Calculated properties

rSCAN run on Mg6TeSeO12 (R-3) (remark: doubtful: it includes the strain energy of another functional's geometry) finished: excess enthalpy over a mechanical mixture of R3̄ Mg₃TeO₆ and R3̄ Mg₃SeO₆ = 9.204 meV atom⁻¹